Simulation summary

ZnAg₅Mg₄ (110) surface in P4/mmm, 9.2 Å thick film by hybrid DFT (HSE06) (remark: doubtful) -> density of states within about 0.2 eV of the Fermi level 0.301 states/eV per atom
orthorhombic FeLuO₃ (100) surface, 11.0 Å thick film by HSE12s -> net moment 1.00 μB/atom
triclinic CuWO4 in P-1, Ta substituting for Cu, 1 in 4 by DFT (PBEsol) (remark: not the ground state) -> density of states within about 0.4 eV of the Fermi level 0.201 states/eV per atom, net spin moment of the cell 0.000 μB, largest spin moment on one atom 0.000 μB
InMoCr₄V₆ in Immm by DFT (PBEsol) -> density of states within about 0.4 eV of the Fermi level 0.875 states/eV per atom, shear modulus (Hill average) 61.80 GPa, Young's modulus (Hill average) 169.0 GPa, highest zone-centre vibration of the computed cell 320.9 cm⁻¹, energy of mixing from V6Cr5In and V6Mo5In in the Immm structure 13.60 meV/atom, Poisson's ratio (Hill average) 0.367
Rh₆Sc₂B in Fm-3m, neutral Sc-on-Rh antisite, 36-atom simulation cell by r2SCAN+SOC -> density of states within about 0.4 eV of the Fermi level 0.666 states/eV per atom
CoIr in P-6m2 by HISS -> net moment 1.43 μB/atom
TiSiC₂ (11-20) surface in P3m1, 9.7 Å thick film by DFT (PBEsol) -> surface energy 2.04 J/m2
NaO₂Cl (100) surface in C2/c, 11.6 Å thick film by TASK -> ionization energy 5.25 eV
AgBa₂O₄ (001) surface in I4/mmm, 6.4 Å thick film by optB86b-vdW (remark: doubtful: it includes the strain energy of another functional's geometry) -> surface energy 0.64 J/m2
Ga₂In₃N₂Sb₃ in C2 by hybrid DFT (HSE06) -> calculated band gap 0.00 eV
Al₄GaIr₅ in P4/mmm by r2SCAN+SOC -> density of states within about 0.4 eV of the Fermi level 0.354 states/eV per atom
Pt₂SnHfSe₈ in P2/m, vanadium substitutional on Hf, on 1 of 4 sublattice sites by HSE06+D3(BJ) (remark: doubtful) -> net spin moment of the cell 1 μB
CuAu₁₄Ge in Amm2, neutral Cu-on-Au antisite (site 2 of 7), 32-atom simulation cell by DFT (r2SCAN) -> mean outward shift of the defect site's first shell of neighbours -0.057 Å, largest shift of a host atom 0.090 Å
Mg4IrPtIn2 in P-6m2 by PET-OMAD-S (machine-learned potential) -> bulk modulus 89 GPa
M'-TaYO₄ by mBJ -> onset of strong absorption (10 per μm) 5.902 eV, reflectance at 589 nm 11.35 %, refractive index at 589 nm 2.016, extinction coefficient at 589 nm 0.000, refractive index at 193 nm 2.935, extinction coefficient at 193 nm 0.736
PdSn in Pnma by r2SCAN+SOC -> calculated band gap 0.00 eV; vs expt.: band gap = 0 eV (B31, a metal, no gap)